When Ba$_{2}$GdMoO$_{6}$ [C2/m, no. 12] is calculated with r2SCAN+U, the Curie Weiss temperature is -3.6 K.
We ran r2SCAN+rVV10 on Cs2GdYS4 [P-3m1] and found that its Curie Weiss temperature is -12 K.
Measurements on KFe3(SO4)2(OH)6 (R-3m) find a Curie-Weiss temperature of -828 K (jarosite, DC magnetic susceptibility). When jarosite (KFe$_{3}$(SO$_{4}$)$_{2}$(OH)$_{6}$) is calculated with r2SCAN+U, the Curie Weiss temperature is -445 K.
We ran r2SCAN on V2Pd3 [I4/mmm] and found that its Curie Weiss temperature is -783 K.
When BaCuCrS$_{3}$ [P2$_{1}$/m, no. 11] is calculated with r2SCAN, the Curie Weiss temperature is 178 K.
When WO(AsO$_{4}$) [C2/c, no. 15] is calculated with r2SCAN+U (remark: Some of its fitted couplings may be false, so none of these values can be relied on), the Curie Weiss temperature is -5.4 K.
When ZrTaCo$_{2}$ [Amm2, no. 38] is calculated with r2SCAN, the Curie Weiss temperature is -126 K.
When Rb$_{2}$MnBrCl$_{5}$ [I4mm, no. 107] is calculated with r2SCAN+U+rVV10, the Curie Weiss temperature is -26 K.
We ran r2SCAN+U on Ba2V(BO3)2 [C2/m] and found that its Curie Weiss temperature is -6.8 K.
When MnInTeO$_{6}$ [Pc, no. 7] is calculated with r2SCAN+U, the Curie Weiss temperature is 20 K.
We ran r2SCAN+U on SrV(AsO$_{4}$)$_{2}$ [C2/m, no. 12] and found that its Curie Weiss temperature is -12 K.
We ran r2SCAN on Ba2CrTaO6 [P63/mmc] and found that its Curie Weiss temperature is -321 K.